Simulation summary

formula  case  method  remark  mixing energy relative to isostructural SiC and GeC sheets [meV per atom]
C4 Ge1 Si3  2D form  GFN1-xTB (tight binding)  doubtful: the cell and its end members may not have kept one structure  -27.19
C2 Ge1 Si1  2D form  HSE06  doubtful: it includes the strain energy of another functional's geometry  6.223